Calculated properties

At the r²SCAN+rVV10 level, the etch step *NbCl3 + *Cl → NbCl4(g) (the Nb is an adatom, and takes Cl from the terrace) on Nb(110) with 3.3×10¹⁴ cm⁻² Cl adsorbed on the terrace (cell area 1.23 nm²) (remark: the saddle may be that of another motion) shows a zero-point correction to the activation barrier of -0.01 eV.
At the PBEsol on r²SCAN geometries level, Ge interstitial in a-Ru70Ta30 (inserted into the largest voids, then relaxed, average over sites) (remark: not checked against measurements; a learned potential made the glass; other atoms move most in some hops) shows a solution energy at the easiest hop's saddle (against bulk Ge) of 0.68 eV.
According to r²SCAN, an O atom (bonded to 2 Ga and 1 Zn at 1.78 to 2.32 Å) in amorphous ternary oxide containing gallium and zinc in a mole ratio of 5 to 1 (quenched structure 5, no defects) (remark: such values missed their lab check; a learned potential made the glass) has a quadrupole coupling C_Q of ¹⁷O of 5.32 MHz and a field-gradient asymmetry η of 0.70.
At the harmonic transition-state theory on r²SCAN+rVV10//rev-vdW-DF2 level, the reaction WO2Cl2* + Si(CH3)3* → WO2Cl* + SiCl(CH3)3* on W(110) (remark: the same calculation in rev-vdW-DF2 missed its lab check on barriers; a pose with a barely broken bond is lower; an earlier saddle may be higher) shows a log10 of the forward rate constant in s⁻¹ (200 °C, per site at unit coverages) of -6.7, a log10 of the forward rate constant in s⁻¹ (300 °C, per site at unit coverages) of -3.0 and a log10 of the forward rate constant in s⁻¹ (400 °C, per site at unit coverages) of -0.4.
At the HSE06 on r²SCAN geometries level, an O atom (bonded to 3 Ga at 1.83 to 1.98 Å) in amorphous ternary oxide containing gallium and zinc in a mole ratio of 2 to 1 (quenched structure 5, no defects) (remark: such values missed their lab check; a learned potential made the glass) shows a quadrupole coupling C_Q of ¹⁷O of 4.70 MHz.
At the PBEsol ΔSCF on r²SCAN+rVV10 geometries level, an N atom (bonded to 2 H and C, and to Hf of the surface; donating an H bond to O) of intact adsorbed MeNH2 on hydroxylated (-111) face of monoclinic-phase HfO2 bearing 2.3 terminal and 2.3 bridging OH groups per square nanometer (surface concentration Γ = 0.76 nm⁻²) (remark: not checked against measurements) shows a core-level N 1s binding-energy shift (relative to N bonded to 2 H and C in gaseous MeNH2) of -0.45 eV.
According to rev-vdW-DF2, the band of the skeletal bend at C bonded to O, two Ru and W (mixed with the Ru-O stretch of O bonded to C and Ru; one mode per cell) at the reacting site after the step W(CO)5* → W(CO)4* + CO* (earlier: W(CO)6 dissociates at its bond to CO) on clean Ru(0001) (simulation cell of 1.0 nm²) (remark: such values missed their lab check in r2SCAN+rVV10; the product may have lower forms) has a harmonic wavenumber of 304 cm-1.
According to rev-vdW-DF2, O absorbed interstitially just under the Si-terminated PtSi(011) surface (lattice setting b < a < c, 1.3 × 10¹⁴ O atoms/cm², most stable site at depth 2.37–4.73 Å) has a vibrational frequency of O in the fixed host (lowest of three modes) of 239 cm⁻¹, a vibrational frequency of O in the fixed host (middle of three modes) of 486 cm⁻¹ and a vibrational frequency of O in the fixed host (highest of three modes) of 719 cm⁻¹.
At the r²SCAN+rVV10 level, tetragonal SrTiO3(001) with a SrO top layer, originally bare, after O-to-Cl substitution of 5.0 O per nm² at 2 Cl per replaced O (cell area 1.21 nm²) (remark: a rebuilt layer, which a real surface needn't reach) shows a shift of the vacuum level from the unmodified surface (against the potential deep in the slab) of 3.44 eV.
According to r²SCAN-D4/SMD//B3LYP-D4, the aqueous oxidation of the Si-H bond of SiH-H on an edge of a ten-atom cage cut from silicon and capped with H, as on a (100) face (a cluster model of silicon) by H2SO5 (3 further explicit waters, etchant at 1 mol/L, its parts already together, one-step oxidation) (remark: this method missed its lab check; the change with temperature is unreliable; B3LYP-D4 and ωB97M-V disagree, so the saddle may be misplaced) has a log10 of the Eyring rate per bond in s⁻¹ (80 °C, 1 mol/L of preassociated etchant) of 0.1 and a log10 of the Eyring rate per bond in s⁻¹ (130 °C, 1 mol/L of preassociated etchant) of 0.6.
According to HSE, O-site N with added H close to the a-Al2O3/a-InGaZnO4 interface (2.5 angstroms inside the InGaZnO4 (amorphous) from interface 1) (remark: one site in one model; the passivant doesn't stay bonded at the defect) has a net spin moment (charge state +6) of 0.00 μB.
At the rev-vdW-DF2//r²SCAN+rVV10 level, the etch reaction 1/2 Y2O3(s) + 3 Htfac(g) → Y(tfac)3(g) + 1.5 H2O(g) (tfac = trifluoroacetylacetonate) of solid Y2O3 [Ia-3] (remark: only r2SCAN+rVV10 has a lab check's verdict) shows an overall reaction energy per atom removed of -0.38 eV.
According to r²SCAN, interstitial Ag in luzonite Ga3AlAs4 [P-43m] (an ordered alloy) has a Bader charge of the Ag atom (defect charge +1) of 0.12 e.
At the r²SCAN+rVV10 level, AlN, layered hexagonal, buckling suppressed by constraint, cation-site dopants Ca (8.33%) and Hf (8.33%) (epitaxial constraint: wurtzite-phase (0001), biaxial strain +1%, single quasirandom configuration, Al40Ca4Hf4N48) (remark: not checked against measurements) shows an energy relative to the wurtzite film of 297.6 meV per formula unit.
At the RPBE ΔSCF on r²SCAN+rVV10 geometries level, a C atom (in C2H6N; bonded to 3 H and N; one of 2 alike) of the adsorbed product of the step Ti(NMe2)4 → Ti(NMe2)3* + NMe2* on clean Pd(111) (surface concentration Γ = 0.95 nm⁻²) (remark: its lab check passed, but had no case like this; the product may have lower forms) shows a core-level C 1s binding energy (from the Fermi level, calibrated to one measured line) of 284.97 eV.
At the ωB97X-D3(BJ) level, the transition state of the gas-phase protolysis B(CH3)(NH2)2 + NH3 → B(NH2)3 + CH4 (singlet path) shows a magnitude of the imaginary frequency of 1591 cm-1, a B-H distance (additional bond between the two reactants) of 1.57 Å, a B-H Mayer bond order (additional bond between the two reactants) of 0.16 and a total Hirshfeld charge on the first reactant's atoms of -0.16 e.
According to HSE, a dangling bond of O3≡Si• type near the SiO2/Si0.75Ge0.25(110) interface (Si0.75Ge0.25 strained to Si) (4.3 Å into the amorphous SiO2 from interface 2, total charge 0, reaction: Si-H + H′2 → Si-H′ + HH′) (remark: one path at one site in one model; this method missed its lab check) has a forward barrier of 2.56 eV, a reverse barrier of 2.45 eV and a reaction energy (final less initial state) of 0.11 eV.
At the harmonic transition-state theory on rev-vdW-DF2 level, the reaction Al(C2H5)3* → Al(C2H5)2* + C2H5* on Al/Co-terminated CoAl(110) precovered with 4.4 C2H5 per nm² (0.91 nm² cell) (remark: this method missed its lab check on clean surfaces' barriers; an adsorbed state may be short-lived; it may split as it lands; the layer rearranges into a higher form than its reference, and a lower one may exist; getting through the layer probably has a higher barrier; may be too fast, as any rise to the separated fragments isn't counted) shows a log10 of the forward rate constant in s⁻¹ (200 °C) of 3.9, a log10 of the forward rate constant in s⁻¹ (300 °C) of 5.0 and a log10 of the forward rate constant in s⁻¹ (400 °C) of 5.7.
At the GGA-PBEsol level, molybdenum diffusion along the CSL heterointerface of Ir(111) and O-terminated low-quartz SiO2(0001) (commensurate 13:4 interface supercell, rotated 13.9°, SiO2 strained -0.4%/-0.4%) (remark: the same calculation in r2SCAN missed its lab check; an idealized interface) shows an energy of the substitutional Mo above the most stable state of Mo there of 0.00 eV and an energy of the pair of substitutional Mo and a vacancy on Ir sites above the most stable state of Mo there of 0.57 eV.
At the rev-vdW-DF2 level, Rh substituting for one Ti atom 0.6 Å beneath the Si/Ti-terminated (131) surface of C54 TiSi2 (axis convention a < b < c) shows a height of Rh above the clean surface's top atoms of -0.84 Å, a displacement of Rh from the lattice site of 0.23 Å, a distance from Rh to the nearest Si of 2.45 Å, a Bader charge of Rh of -0.88 e and a largest displacement of a host atom of 0.14 Å.
According to rev-vdW-DF2, the reaction SiH3CH3* → CH3* + SiH3* on Si-terminated CoSi2(111) precovered with 2.7 Me-amd per nm² (1.49 nm² cell, Me-amd: N,N'-dimethylacetamidinate) (remark: the layer has a lower arrangement that the search missed; counts from the reactant's rearranged layer; the top may be too high, as its layer is in a higher form than the reactant's; the barrier may be too low, as DFT didn't follow the whole path) has a C-Si distance in the transition state (breaking bond) of 2.57 Å, a magnitude of the transition state's imaginary frequency (rigid slab) of 476 cm-1, a net Bader charge on the adsorbate in the transition state of -0.40 e and a zero-point correction to the forward barrier of -0.11 eV.
At the harmonic transition-state theory on optB88-vdW//rev-vdW-DF2 level, the step in which adsorbed Mo(CH3)Cl3 and adsorbed H react to give adsorbed MoCl3 and adsorbed CH4 on Mo(111) (remark: the same calculation in rev-vdW-DF2 missed its lab check on barriers; only an estimate, as no saddle converged; further bonds break past the saddle) shows a log10 of the forward rate constant in s⁻¹ (200 °C, per site at unit coverages) of 6.0, a log10 of the forward rate constant in s⁻¹ (300 °C, per site at unit coverages) of 7.4, a log10 of the forward rate constant in s⁻¹ (400 °C, per site at unit coverages) of 8.4 and a log10 of the backward rate constant in s⁻¹ (300 °C, per site at unit coverages) of 3.0.
At the r²SCAN level, BAs (space group F-43m) doped with Ge to 2.3×10²¹ cm⁻³ (6.25% substitution of As) (periodic charge-neutral doping, pristine r2SCAN lattice constants, SOC not included) (remark: the same calculation in HSE06 missed its lab check) shows a calculated change in the band gap (undoped host with as many holes in jellium) of 0.038 eV, an optical effective mass (undoped host with as many holes in jellium) of 0.381 m_e and a unscreened plasma energy (undoped host with as many holes in jellium) of 2.87 eV.
At the r²SCAN with HSE06 band edges level, Co on Hf's site in HfZrO4 [Cmmm] (remark: a further charge may be stable; this method missed its lab check) shows a highest stable charge of 2 e and a lowest stable charge of -3 e.
According to r²SCAN+rVV10 on rescaled r²SCAN geometries, Cl trapped at a vacancy of Ti in RuTi [Pm-3m] (remark: not checked against measurements) has a log10 of the vacancies per host atom needed to trap half of the Cl (100 °C) of -61.7, a log10 of the vacancies per host atom needed to trap half of the Cl (400 °C) of -34.9 and a log10 of the vacancies per host atom needed to trap half of the Cl (800 °C) of -22.5.
According to HSE06 + one-dimensional multiphonon theory, Pt_Ti in rutile titanium dioxide [P4_2/mnm] (μ_tot(q = -1) = 1 μB, μ_tot(q = -2) = 0 μB) (remark: the spin is unsure; depends on the cell's size; such values missed their lab check badly, and real capture can be far faster) has a direct multiphonon capture cross-section at 300 K (electron capture at charge -1) of 1.7e-16 cm², a direct multiphonon capture cross-section at 150 K (electron capture at charge -1) of 2.4e-16 cm², a direct multiphonon capture cross-section at 450 K (electron capture at charge -1) of 1.3e-16 cm², a direct multiphonon capture coefficient at 300 K (electron capture at charge -1) of 2.1e-09 cm³/s and an activation energy of the capture cross-section near 300 K (electron capture at charge -1) of -0.02 eV.
At the rev-vdW-DF2 level, the band of the rock of CH3 bonded to Si (mixed with the antisymmetric Si-C stretch of CH3 bonded to Si; the 3rd highest in wavenumber of 3 such; 2 modes per cell) at the reacting site after the step O-H* + SiMe3(NMe2) → O-SiMe3* + HNMe2 on fully passivated Ge(100)-2×1 with one OH on each dimer atom along one side of the row and one H on each along the other (simulation cell of 1.3 nm²) (remark: not checked against measurements; the product may have lower forms) shows an infrared intensity (per cell, field normal to the surface) of 0.3 km/mol.
At the GGA-PBEsol level, cobalt [P6_3/mmc] (fully relaxed (11-22)[11-2-3] shear deformation) shows a distance between the Co-Co neighbours that the load stretches most (at 0% shear strain) of 2.458 Å, a distance between the Co-Co neighbours that the load stretches most (at 1.4% shear strain) of 2.474 Å, a distance between the Co-Co neighbours that the load stretches most (at 3.5% shear strain) of 2.502 Å, a distance between the Co-Co neighbours that the load stretches most (at 7% shear strain) of 2.556 Å, a distance between the Co-Co neighbours that the load stretches most (at 8.8% shear strain) of 2.587 Å and a distance between the Co-Co neighbours that the load stretches most (at 10.5% shear strain) of 2.622 Å.
At the r²SCAN ΔSCF on r²SCAN+rVV10 geometries level, a C atom (in C6H16HfN2; bonded to 2 H, N and C; one of 2 alike) of the adsorbed product of the step O-H* + O-Hf(NEtMe)3* → (O)2Hf(NEtMe)2* + HNEtMe (earlier: Hf(NEtMe)4 binds at O-H and loses NEtMe as HNEtMe) on hydroxylated monoclinic ZrO2(-111) surface (4.5 bridging OH/nm²) (surface concentration Γ = 0.75 nm⁻²) (remark: not checked against measurements; the product may have lower forms) shows a core-level C 1s binding-energy shift (relative to C bonded to 2 H, N and C in gaseous Hf(NEtMe)4) of -0.79 eV, an initial-state part of the C 1s shift (relative to C bonded to 2 H, N and C in gaseous Hf(NEtMe)4) of 0.06 eV and a final-state (screening) part of the C 1s shift (relative to C bonded to 2 H, N and C in gaseous Hf(NEtMe)4) of -0.85 eV.
According to CCSD(T)//ωB97X-D3(BJ), the vapor-phase conversion of PtF6 and SiH2Cl2 into PtClF5 and SiH2ClF by exchange of ligands (remark: not checked against measurements; strong spin-orbit coupling is left out) has a reaction enthalpy at 298 K of -129.2 kJ/mol.
At the RPBE//r²SCAN+rVV10 level, the etch step CF4(g) → CF2 (on 1 Al) + 2 F (each on 1 Al) (CF4 breaking its C-F bond) on bare Al(111) (1.10 nm² cell) (remark: not checked against measurements) shows an activation barrier (from the adsorbed state) of 1.24 eV, a transition-state energy (relative to the separated reactants) of 1.31 eV, a reverse barrier of 2.64 eV and an overall barrier (largest rise from any state to a later one) of 1.31 eV.
According to binary-encounter-Bethe (BEB) theory on G0W0 levels//ωB97X-D3(BJ), gaseous IF5 (name: iodine pentafluoride) (remark: not checked against measurements) has a total electron-impact ionization cross section at 15 eV of 0.0695 Å², a total electron-impact ionization cross section at 20 eV of 1.19 Å², a total electron-impact ionization cross section at 30 eV of 4.11 Å², a total electron-impact ionization cross section at 50 eV of 7.40 Å², a total electron-impact ionization cross section at 70 eV of 8.82 Å² and a total electron-impact ionization cross section at 100 eV of 9.49 Å².